DFT results

Compound & Symmetry & System & Theory & Remark & Result \\
\hline
monoclinic HfO$_{2}$ & P2$_{1}$/c, monoclinic & C-S pair (CO–SO), charge +1, spin 1/2, on the O site with 3 Hf at a mean 2.08 Å and the O site with 3 Hf at a mean 2.08 Å, about C1 symmetry, nucleus: O with 3 Hf at 2.04 to 2.27 Å, 2.71 Å from the atom with the most spin & PBEsol on HSE06 geometries & - & isotropic part of the ¹⁷O hyperfine tensor -5.36 MHz; axial component of the ¹⁷O hyperfine tensor, (A∥ − A$_{iso}$)/2 -5.23 MHz; eQV_zz/h at the ¹⁷O nucleus 0.75 MHz; site spin magnetisation (Voronoi-cell integration) 0.037 electrons \\
sapphire (Al$_{2}$O$_{3}$) & - & Hf-vacancy pair (HfAl–VAl), charge +1, spin 3/2, about C1 symmetry, nucleus: O with 3 Al at 1.87 to 1.95 Å, with the most spin & PBEsol on HSE06 geometries & the ground state is unsure & isotropic part of the ¹⁷O hyperfine tensor -9.02 MHz; axial component of the ¹⁷O hyperfine tensor, (A∥ − A$_{iso}$)/2 -31.9 MHz; eQV_zz/h at the ¹⁷O nucleus -9.37 MHz; site spin magnetisation (Voronoi-cell integration) 0.636 electrons \\
monoclinic ZrO$_{2}$ & P2$_{1}$/c, monoclinic & C-Y pair (CO–YZr), charge +2, spin 1/2, on the O site with 3 Zr at a mean 2.09 Å, about C1 symmetry, nucleus: O with 4 Zr at 2.13 to 2.32 Å, 2.59 Å from the atom with the most spin & r2SCAN on HSE06 geometries & in a test radical the isotropic part was over 25% off the all-electron value & isotropic part of the ¹⁷O hyperfine tensor -9.49 MHz; axial component of the ¹⁷O hyperfine tensor, (A∥ − A$_{iso}$)/2 -2.41 MHz \\